crystal, space group, system, functional, remark, result
Ti-Pd-Zn compound Ti2PdZn, "I4/mmm, No. 139", "(100) surface, 5.8 Å film", DFT (r2SCAN), -, mean nearest-neighbor separation 2.699 Å; geometric slab thickness excluding atomic radii 3.839 Å; shortest nearest-neighbor distance 2.668 Å
Ti4GaC2S, "P-6m2, No. 187", "Hg_Ga center, 1 in 4", rev-vdW-DF2, -, average DOS within approximately ±0.4 eV of the Fermi level 0.392 states/eV per atom
magnesium hafnium tin oxide Mg4HfSnO8, "F-43m, No. 216", "Bi_Sn center, 1 in 4", MS-PBEl, -, computed maximum bandgap in the neighbourhood of the Fermi energy 1.402 eV; computed gap between the highest occupied and lowest unoccupied levels 0.394 eV
barium bismuth antimonide Ba4Bi7Sb, "P2/m, No. 10", -, DFT (PBEsol), -, mean separation ⟨d⟩ between bismuth and its 6 closest neighbors 3.330 Å; mean separation ⟨d⟩ between antimony and its 6 closest neighbors 3.300 Å
Si4C3Ge, "Pmn2_1, No. 31", "Vac_Si (q = 0) center (next to 3 C), 32-atom cell", DFT (r2SCAN), -, largest atomic shift in the host crystal 1.925 Å
Mg2CdZnO4, Pm, -, r2SCAN+rVV10, -, computed maximum bandgap in the neighbourhood of the Fermi energy 1.626 eV; computed gap between the highest occupied and lowest unoccupied levels 1.626 eV
HfSnS2Te2, "P3m1, No. 156", "Cl_Te center (site 4 of 4), 1 in 12", r2SCAN+D3(BJ)+SOC, doubtful: it includes the strain energy of another functional's geometry, energy of substitution -1.25 eV
Co-Ni-Ga compound CoNi2Ga6, "P-3m1, No. 164", -, hybrid DFT (HSE06), -, average DOS within approximately ±0.4 eV of the Fermi level 0.370 states/eV per atom
In6As5Sb, P-1, "Ge substituting for As (site 2 of 3), 1 in 10", HSEsol, -, average DOS within approximately ±0.4 eV of the Fermi level 0.427 states/eV per atom
Ba-Ag-Bi compound BaAg2Bi2, "Cmme, No. 67", "Au_Bi center (5-fold site), 1 in 12", vdW-DF-C09, doubtful, average DOS within approximately ±0.4 eV of the Fermi level 0.281 states/eV per atom
YMnPt6, P4/mmm, "Cu substituting for Pt (next to 4 Mn and 8 Pt), 1 in 24", hybrid DFT (HSE06), doubtful, net spin magnetic moment per cell 22.48 Bohr magnetons
Sc8GeAs5, "I-4, No. 82", "Nb_Sc center (site 2 of 2), 1 in 16", DFT (r2SCAN), -, cell parameter a 8.149 Å; c-axis length 8.137 Å; average bond length at the dopant site (9 nearest neighbors) 2.886 Å; per-atom volume change ΔV/V0 -1.011 %
barium rhodium silicide BaRh6Si4, "P-6m2, No. 187", "Sn_Si center (9-fold site), 8.33% Sn", DFT (r2SCAN), -, average DOS within approximately ±0.4 eV of the Fermi level 0.354 states/eV per atom
hafnium nickel phosphide HfNiP, "Pnma, No. 62", "(010) surface, 3.7 Å film", DFT (PBEsol), -, average DOS within approximately ±0.2 eV of the Fermi level 0.751 states/eV per atom
Ta-Rh compound TaRh3, "P6_3/mmc, No. 194", "(10-10) surface, 9.5 Å film", hybrid DFT (HSE06), doubtful, average DOS within approximately ±0.2 eV of the Fermi level 0.556 states/eV per atom
lanthanum tin antimonide La4SnSb2, "I-42d, No. 122", "Sn_Sb (q = 0) center, 28-atom cell", DFT (PBEsol), -, average DOS within approximately ±0.4 eV of the Fermi level 0.840 states/eV per atom